DFT (r2SCAN) gives Mo8Cr (I4/mmm) an electrons per atom (filled shells, Mo 4d) of 5.2, a band centre from the Fermi level (filled shells, Mo 4d) of -2.93 eV, an electrons per atom (filled shells, Cr 3d) of 5.0 and a band centre from the Fermi level (filled shells, Cr 3d) of -2.24 eV.

DFT (r2SCAN) gives Zr6GeTe2 (P-62m) an electrons per atom (filled shells, Zr 4d) of 3.3, a band centre from the Fermi level (filled shells, Zr 4d) of -2.08 eV, an electrons per atom (filled shells, Ge 4s) of 1.3, a band centre from the Fermi level (filled shells, Ge 4s) of -9.42 eV, an electrons per atom (filled shells, Ge 4p) of 3.0 and a band centre from the Fermi level (filled shells, Ge 4p) of -3.31 eV.

r2SCAN+U gives Rb4CaNp3O12 (Im-3m) an electrons per atom (filled shells, O 2p) of 4.7 and a band centre from the valence band top (filled shells, O 2p) of -1.84 eV.

r2SCAN+rVV10 gives K2NpBr6 (P-31m) an electrons per atom (filled shells, K 3p) of 6.0, a band centre from the valence band top (filled shells, K 3p) of -12.23 eV, an electrons per atom (filled shells, Np 6d) of 2.2, an electrons per atom (filled shells, Np 5f) of 3.9, a band centre from the valence band top (filled shells, Np 5f) of -0.65 eV and an electrons per atom (filled shells, Br 4p) of 5.4.

DFT (r2SCAN) predicts that Pd9Pt2Ag (P4/mmm) has an electrons per atom (filled shells, Pd 4d) of 9.3, a band centre from the Fermi level (filled shells, Pd 4d) of -2.54 eV, an electrons per atom (filled shells, Pt 5d) of 9.0, a band centre from the Fermi level (filled shells, Pt 5d) of -2.93 eV, an electrons per atom (filled shells, Ag 4d) of 9.8 and a band centre from the Fermi level (filled shells, Ag 4d) of -4.20 eV.

DFT (r2SCAN) predicts that Ni2SnP (Pnma) has an electrons per atom (filled shells, Ni 3d) of 8.9, a band centre from the Fermi level (filled shells, Ni 3d) of -2.52 eV, an electrons per atom (filled shells, Sn 5s) of 1.5, a band centre from the Fermi level (filled shells, Sn 5s) of -7.64 eV, an electrons per atom (filled shells, Sn 5p) of 2.7 and a band centre from the Fermi level (filled shells, Sn 5p) of -3.78 eV.

r2SCAN+rVV10 gives Tc3Se4Cl (P-1) an electrons per atom (filled shells, Tc 4d) of 5.8, a band centre from the valence band top (filled shells, Tc 4d) of -3.17 eV, an electrons per atom (filled shells, Se 4p) of 4.2, a band centre from the valence band top (filled shells, Se 4p) of -3.27 eV, an electrons per atom (filled shells, Cl 3p) of 5.4 and a band centre from the valence band top (filled shells, Cl 3p) of -2.54 eV.

DFT (r2SCAN) predicts that BiInTaO6 (P4_2nm) has an electrons per atom (filled shells, Bi 6s) of 1.5, a band centre from the Fermi level (filled shells, Bi 6s) of -8.64 eV, an electrons per atom (filled shells, Bi 6p) of 1.1, a band centre from the Fermi level (filled shells, Bi 6p) of -4.79 eV, an electrons per atom (filled shells, In 5s) of 0.5 and a band centre from the Fermi level (filled shells, In 5s) of -6.04 eV.

DFT (r2SCAN) gives Sr2RhCu3Ga4 (P-4m2) an electrons per atom (filled shells, Rh 4d) of 8.5, a band centre from the Fermi level (filled shells, Rh 4d) of -2.44 eV, an electrons per atom (filled shells, Cu 3d) of 9.7, a band centre from the Fermi level (filled shells, Cu 3d) of -3.23 eV, an electrons per atom (filled shells, Ga 4s) of 1.4 and a band centre from the Fermi level (filled shells, Ga 4s) of -6.28 eV.

DFT (r2SCAN) gives Ba6MgAg5 (Cmmm) an electrons per atom (filled shells, Ba 5p) of 6.0, a band centre from the Fermi level (filled shells, Ba 5p) of -14.35 eV, an electrons per atom (filled shells, Ag 4d) of 9.9 and a band centre from the Fermi level (filled shells, Ag 4d) of -4.78 eV.

DFT (r2SCAN) gives Mg5In6 (P-1) an electrons per atom (filled shells, In 5s) of 1.4, a band centre from the Fermi level (filled shells, In 5s) of -5.38 eV, an electrons per atom (filled shells, In 5p) of 2.6 and a band centre from the Fermi level (filled shells, In 5p) of -2.90 eV.

DFT (r2SCAN) predicts that Cu2AuIn (Pmmn) has an electrons per atom (filled shells, In 5p) of 2.7 and a band centre from the Fermi level (filled shells, In 5p) of -3.90 eV.

DFT (r2SCAN) predicts that RhSi3P3 (P1) has an electrons per atom (filled shells, Rh 4d) of 8.3, a band centre from the valence band top (filled shells, Rh 4d) of -3.38 eV, an electrons per atom (filled shells, Si 3p) of 2.7, a band centre from the valence band top (filled shells, Si 3p) of -3.89 eV, an electrons per atom (filled shells, P 3p) of 3.4 and a band centre from the valence band top (filled shells, P 3p) of -4.70 eV.

DFT (r2SCAN) gives Ca2FeNi3As4 (P-4m2) an electrons per atom (filled shells, As 4p) of 4.1 and a band centre from the Fermi level (filled shells, As 4p) of -4.04 eV.

r2SCAN+rVV10 predicts that NaPuH2Br8 (P-1) has an electrons per atom (filled shells, Pu 6d) of 2.5, an electrons per atom (filled shells, Pu 5f) of 4.9, a band centre from the valence band top (filled shells, Pu 5f) of -1.35 eV, an electrons per atom (filled shells, H 1s) of 0.5, a band centre from the valence band top (filled shells, H 1s) of -4.69 eV and an electrons per atom (filled shells, Br 4p) of 5.2.

DFT (r2SCAN) predicts that La3YGe2C (Immm) has an electrons per atom (filled shells, La 5d) of 1.9, an electrons per atom (filled shells, La 4f) of 0.2, a band centre from the Fermi level (filled shells, La 4f) of -1.34 eV, an electrons per atom (filled shells, Y 4d) of 1.8, an electrons per atom (filled shells, Ge 4s) of 1.4 and a band centre from the Fermi level (filled shells, Ge 4s) of -7.66 eV.

r2SCAN+rVV10 predicts that C20H24Cl6Sn2 (P-1) has an electrons per atom (filled shells, Cl 3p) of 5.4 and a band centre from the valence band top (filled shells, Cl 3p) of -3.23 eV.

DFT (r2SCAN) predicts that Y2Cu2B2CN (P4mm) has an electrons per atom (filled shells, C 2p) of 3.2, a band centre from the Fermi level (filled shells, C 2p) of -3.34 eV, an electrons per atom (filled shells, N 2p) of 4.0 and a band centre from the Fermi level (filled shells, N 2p) of -5.09 eV.

DFT (r2SCAN) predicts that ordered Ba0.5Ca0.5O (Pnma) has an electrons per atom (filled shells, Ba 5p) of 5.9, a band centre from the valence band top (filled shells, Ba 5p) of -11.00 eV, an electrons per atom (filled shells, O 2p) of 5.4 and a band centre from the valence band top (filled shells, O 2p) of -1.11 eV.

DFT (r2SCAN) predicts that DyCuSb2 (P4/nmm) has an electrons per atom (filled shells, Dy 5d) of 2.3, a band centre from the Fermi level (filled shells, Dy 5d) of -2.92 eV, an electrons per atom (filled shells, Cu 3d) of 9.8, a band centre from the Fermi level (filled shells, Cu 3d) of -3.25 eV, an electrons per atom (filled shells, Sb 5s) of 1.6 and a band centre from the Fermi level (filled shells, Sb 5s) of -9.71 eV.

r2SCAN+U predicts that CsLiNpBr6 (P-31c) has an electrons per atom (filled shells, Cs 5p) of 6.0, a band centre from the valence band top (filled shells, Cs 5p) of -6.57 eV, an electrons per atom (filled shells, Np 6d) of 2.2, an electrons per atom (filled shells, Np 5f) of 3.8, a band centre from the valence band top (filled shells, Np 5f) of -0.82 eV and an electrons per atom (filled shells, Br 4p) of 5.4.

DFT (r2SCAN) predicts that Sc3Mg3Co (Fd-3m) has an electrons per atom (filled shells, Sc 3d) of 1.9, a band centre from the Fermi level (filled shells, Sc 3d) of -1.39 eV, an electrons per atom (filled shells, Co 3d) of 8.0 and a band centre from the Fermi level (filled shells, Co 3d) of -1.89 eV.

r2SCAN+U gives Na3FeO4 (sodium ferrate(V)) (P2/c) an electrons per atom (filled shells, Fe 3d) of 5.6, a band centre from the valence band top (filled shells, Fe 3d) of -4.99 eV, an electrons per atom (filled shells, O 2p) of 5.0 and a band centre from the valence band top (filled shells, O 2p) of -1.83 eV.

DFT (r2SCAN) gives Mg2NbPd3Sb3 (Cc) an electrons per atom (filled shells, Sb 5p) of 3.9 and a band centre from the valence band top (filled shells, Sb 5p) of -3.48 eV.

DFT (r2SCAN) gives BaGaSn (P3m1) an electrons per atom (filled shells, Ba 5p) of 6.0, a band centre from the Fermi level (filled shells, Ba 5p) of -13.94 eV, an electrons per atom (filled shells, Ga 4s) of 1.3, a band centre from the Fermi level (filled shells, Ga 4s) of -6.46 eV, an electrons per atom (filled shells, Ga 4p) of 2.6 and a band centre from the Fermi level (filled shells, Ga 4p) of -2.58 eV.

DFT (r2SCAN) predicts that HfNb2Sn (P4/mmm) has an electrons per atom (filled shells, Sn 5p) of 2.9 and a band centre from the Fermi level (filled shells, Sn 5p) of -3.39 eV.

r2SCAN+rVV10 predicts that K2PtAs2 (Cmcm) has an electrons per atom (filled shells, As 4p) of 3.8 and a band centre from the valence band top (filled shells, As 4p) of -3.37 eV.

r2SCAN+rVV10 predicts that K2TcI2Cl4 (C2/m) has an electrons per atom (filled shells, K 3p) of 6.0, a band centre from the valence band top (filled shells, K 3p) of -12.38 eV, an electrons per atom (filled shells, Tc 4d) of 5.3, a band centre from the valence band top (filled shells, Tc 4d) of -2.82 eV, an electrons per atom (filled shells, I 5p) of 5.3 and a band centre from the valence band top (filled shells, I 5p) of -1.04 eV.

DFT (r2SCAN) gives HfTiMoZn (P4mm) an electrons per atom (filled shells, Hf 5d) of 3.2, a band centre from the Fermi level (filled shells, Hf 5d) of -1.87 eV, an electrons per atom (filled shells, Ti 3d) of 2.9, a band centre from the Fermi level (filled shells, Ti 3d) of -1.37 eV, an electrons per atom (filled shells, Mo 4d) of 5.5 and a band centre from the Fermi level (filled shells, Mo 4d) of -1.69 eV.

r2SCAN+U predicts that Ni3CoF8 (C222) has an electrons per atom (filled shells, Ni 3d) of 8.1, a band centre from the valence band top (filled shells, Ni 3d) of -2.59 eV, an electrons per atom (filled shells, Co 3d) of 7.1, a band centre from the valence band top (filled shells, Co 3d) of -2.06 eV, an electrons per atom (filled shells, F 2p) of 5.7 and a band centre from the valence band top (filled shells, F 2p) of -3.96 eV.

DFT (r2SCAN) predicts that HfNbSi (P4/nmm) has an electrons per atom (filled shells, Hf 5d) of 3.1, a band centre from the Fermi level (filled shells, Hf 5d) of -2.09 eV, an electrons per atom (filled shells, Nb 4d) of 4.3, a band centre from the Fermi level (filled shells, Nb 4d) of -2.28 eV, an electrons per atom (filled shells, Si 3p) of 3.0 and a band centre from the Fermi level (filled shells, Si 3p) of -3.15 eV.

DFT (r2SCAN) predicts that Rh2PdInB (P4/mmm) has an electrons per atom (filled shells, In 5p) of 1.8, a band centre from the Fermi level (filled shells, In 5p) of -3.64 eV, an electrons per atom (filled shells, B 2p) of 2.3 and a band centre from the Fermi level (filled shells, B 2p) of -4.92 eV.